Computed values

| Compound | System | Functional | Remark | Co 2p3/2 CLS relative to the substrate component [eV] | Co 2p3/2 initial-state shift vs. the substrate line [eV] | Relaxation contribution to the Co 2p3/2 chemical shift with respect to the substrate peak [eV] |
|---|---|---|---|---|---|---|
| bare (0001)-oriented cobalt surface | surface Co atom (bonded to 9 Co, and to F of the adsorbate; 0.1 Å above the adsorbate-free surface's top heavy atom; one of 6 alike) beside intact adsorbed WF6, θ = 1.19 nm⁻² | r²SCAN ΔSCF on r²SCAN+rVV10 geometries | its lab check passed, but had no case like this; partly dissociated, with a bond stretched by over 18%; about the mean of a spin-split line | -0.11 | -0.16 | 0.05 |